DFT results

Ga<sub>3</sub>As<sub>2</sub>P(1 0 0) surface in I-4m2, 8.0-Å-thick slab by DFT (LDA) → electron affinity (EA) 4.28 eV
Mo<sub>2</sub>Nb<sub>2</sub>Se<sub>5</sub>S in Pm by GFN1-xTB (tight binding) → longitudinal wave velocity of the polycrystalline aggregate 4.071 km/s, polycrystalline shear wave velocity 2.360 km/s, Θ<sub>D</sub> (elastic) 293.4 K